Calculated properties

We ran r²SCAN with the RPA's correction on a neutral Pt vacancy in LaPt3Al2 (space group P6/mmm) and found that its Pt vacancy formation energy with RPA correction is 2.67 eV.